{"compound": "low-cristobalite SiO2 (101) facet carrying trimethylsilyloxy groups at 2.4/nm² and OH at 2.4/nm²", "system": "reacted SiCl2 (turned into CH3Cl2Si (with CH3 from the slab, on Si)), areal coverage of 0.61 per square nanometer", "method": "r2SCAN on r2SCAN+rVV10 geometries", "remark": "one of several forms of this termination; other products may be lower", "change in the vacuum energy level from the adsorbate-free to the adsorbate-covered surface [eV]": 0.22}
{"compound": "hafnon (HfSiO4)", "system": "defect pair of Al at the Si position and Al at the Si position, charge 0, C1 symmetry, atom: the defect's Al, with 4 O as neighbours", "method": "r2SCAN", "single-atom spring constant k_max along the stiffest direction with all other atoms clamped [eV/Å²]": 48.4, "on-site IFC (intermediate axis, other atoms fixed) [eV/Å²]": 29.6, "smallest eigenvalue of the on-site force-constant matrix with all other atoms held fixed [eV/Å²]": 16.8}
{"compound": "bare (110)-oriented tantalum surface", "system": "C atom (in C3H9Si; bonded to 3 H and Si, and to Ta of the surface; one of 2 alike) of the adsorbed product of the step SiHMe3 → SiMe3* + H*, areal coverage of 0.81 per square nanometer", "method": "r2SCAN ΔSCF on r2SCAN+rVV10 geometries", "remark": "its lab check passed, but had no case like this; the product may have lower forms", "binding energy of the C 1s photoemission line (zero at the Fermi level, calibrated using one measured line) [eV]": 283.89}
{"compound": "Si3N4 on polar Al0.25Ga0.75N surfaces", "system": "Si atom (bonded to 4 N at 1.66 to 1.76 Å; 3.4 Å from the defect's centre; 3.3 Å into the amorphous Si3N4 from the interface at the N face (000-1) of Al0.25Ga0.75N) at an N vacancy (charge -1; 4.0 Å into the amorphous Si3N4 from the interface at the N face (000-1) of Al0.25Ga0.75N) in a stack", "method": "r2SCAN ΔSCF on HSE06 geometries", "remark": "atoms' shifts narrowly missed their lab check; one small model of the interface; a bond of the stack has broken; the frozen core made Si's shifts 12% too large in test molecules", "Si 2p core-level shift relative to the same atom in the defect-free structure [eV]": -0.32}
{"compound": "adsorption system of CHF3 on hydroxylated In2O3(111) (bixbyite), 3.4 bridging OH nm^-2", "system": "molecular adsorbate, areal density 0.56 nm⁻²", "method": "ωB97M-V//r2SCAN+rVV10", "remark": "not checked against measurements", "ΔE_ads (negative means binding) [eV]": -0.52}
{"compound": "splitting of Ru(C6H6)* into Ru* and C6H6* on Al-terminated RuAl(100) precovered by 9.3 Al per square nanometre", "system": "cell cross-section 1.07 nm^2", "method": "r2SCAN+rVV10//rev-vdW-DF2", "remark": "the same calculation in rev-vdW-DF2 missed its lab check on clean surfaces' barriers; only an estimate, as no saddle converged; it binds differently on the clean surface; the clean surface's value is doubtful", "TS energy shift, covered minus clean surface, gas-referenced [eV]": -2.19}
{"compound": "single interstitial Ir atom in a-Y2O3", "system": "charge state +1, E_F at midgap, averaged over the lowest-energy site of each cell", "method": "PBEsol on r2SCAN geometries", "remark": "not checked against measurements; a learned potential made the glass; the glass settled further in some cells", "solution energy referenced to bulk Ir [eV]": 1.68, "solution energy relative to an isolated Ir atom [eV]": -6.70}
{"compound": "Ta2C", "space_group": "P-3m1", "system": "Fe solute, Δμ_i ≤ 0 and vacancy E_f ≥ 0 as the only bounds on the rich limits, no limits from other compounds", "method": "PBEsol on r2SCAN geometries", "remark": "not checked against measurements", "activation energy for interstitial diffusion at equilibrium under Ta-rich conditions, referenced to the most stable site [eV]": 4.40, "activation energy for interstitial diffusion at equilibrium under C-rich conditions, referenced to the most stable site [eV]": 5.40}
{"compound": "pristine (0001) facet of hexagonal-phase La2O3", "system": "F atom (in C4F3; bonded to C; F-C 1.36 Å; one of 2 alike) of reacted hexafluorobutadiene (split into 3 × F (on La) and C4F3 (on La and O)), areal coverage of 0.83 per square nanometer", "method": "r2SCAN ΔSCF on r2SCAN+rVV10 geometries", "remark": "not checked against measurements; other products may be lower; a little less sure, as it converged slowly", "core-level F 1s binding-energy shift (relative to F bonded to C in gaseous C4F6, a weighted mean over 6 such atoms) [eV]": -2.82, "final-state (screening) part of the F 1s shift (relative to F bonded to C in gaseous C4F6, a weighted mean over 6 such atoms) [eV]": -1.43}
{"compound": "oxygen-vacancy–hydrogen complex near the interface of SiO2-capped polar GaN", "system": "interface 1 between GaN (Ga face, (0001)) and amorphous SiO2, 5.8 Å into the SiO2", "method": "r2SCAN", "remark": "one site in one model; shallow levels aren't counted; the passivant doesn't stay bonded at the defect; the defect moves or rebonds away from this site", "stable charge state at the VBM of GaN [e]": 3, "equilibrium charge state with E_F at the conduction band edge of GaN [e]": 1}
{"compound": "thermal ALD cycle WCl5 / purge / CH3OH / purge for W on W(110)", "system": "doses: 10 Pa for 2 s then 100 Pa for 10 s, with 5 s purges", "method": "a mean-field microkinetic model on optB88-vdW//rev-vdW-DF2 (worse than guessing on published processes)", "remark": "this model missed its lab check; saturation is unsure, as dense layers rebuild the surface; no growth of W; that may be false, as this functional puts deposition too far uphill", "net W GPC at 100 °C [atoms/nm²]": 0.00, "net W GPC at 300 °C [atoms/nm²]": 0.00}
{"compound": "surface reaction WOF4(ad) → WF4(ad) + O(ad) on the Si termination of tetragonal WSi2(112) in the presence of preadsorbed Si (14.5 atoms per nm²)", "system": "cell cross-section 1.24 nm^2", "method": "harmonic transition-state theory on optB88-vdW//rev-vdW-DF2", "remark": "the same calculation in rev-vdW-DF2 missed its lab check on clean surfaces' barriers; an adsorbed state may be short-lived; the search may have missed a lower arrangement of the layer; only an estimate, as no saddle converged; may be too fast, as any rise to the separated fragments isn't counted", "base-10 logarithm of the forward reaction rate constant in s⁻¹ at 200 °C": 7.0, "base-10 logarithm of the forward reaction rate constant in s⁻¹ at 300 °C": 7.9, "base-10 logarithm of the forward reaction rate constant in s⁻¹ at 400 °C": 8.5}
{"compound": "a shorted capacitor of wurtzite Al0.67Sc0.33N (0001) between Pt(111) electrodes", "system": "8 cation planes thick, ordered alloy with zigzag chains of the rarer cation, fcc Pt strained to fit the film, abrupt single-domain model, polarized from bottom to top, with one added H atom in the layer of cation plane 2 from the bottom, one per 55 Å², neutral cell", "method": "r2SCAN+rVV10", "remark": "not checked against measurements", "relaxed nearest-neighbor H–Sc distance for the added H [Å]": 2.20, "relaxed nearest-neighbor H–N distance for the added H [Å]": 1.03, "relaxed nearest-neighbor H–Al distance for the added H [Å]": 2.14}
{"compound": "α-Al2O3 (0001) (hydroxylated, bridging OH: 15.3 nm⁻²)", "system": "Br atom (in AlBr2; bonded to Al; accepting an H bond from O; one of 2 alike) of the adsorbed product of the step O-H* + AlBr3 → O-AlBr2* + HBr, areal coverage of 0.73 per square nanometer", "method": "r2SCAN on r2SCAN+rVV10 geometries", "remark": "the product may have lower forms", "ground-state q_Bader(Br) [e]": -0.78, "final-state partial charge on Br from Bader analysis, including the charge of the core hole [e]": 0.02, "number of electrons gained by the adsorbate on core-hole formation from Bader analysis, which overestimates the charge transfer": 0.15, "initial-state ΔBE(Br 3d5/2) range across like atoms (max − min) [eV]": 0.17}
{"compound": "N on O's site near the interface of amorphous Al2O3 on amorphous InGaZnO4", "system": "0.6 Å into the amorphous InGaZnO4 from interface 2", "method": "TASK", "remark": "one site in one model; a metastable level in HSE06; includes a wider rearrangement of the stack; an unsure charge correction; the same calculation in HSE06 missed its lab check", "thermodynamic charge-state transition energy (+3/+2) measured from the valence band top of amorphous InGaZnO4 [eV]": 1.10}
{"compound": "bare (111)-oriented copper surface", "system": "C atom (bonded to 3 H and C; 6.6 Å above the adsorbate-free surface's top heavy atom) of intact adsorbed Si(OEt)4, areal coverage of 0.67 per square nanometer", "method": "r2SCAN+rVV10", "interatomic distance between bonded C and H atoms [Å]": 1.09, "d_C-C [Å]": 1.51}